PBEsol run on C3Si5 (#38) finished: atomic volume = 12.2 Å³/atom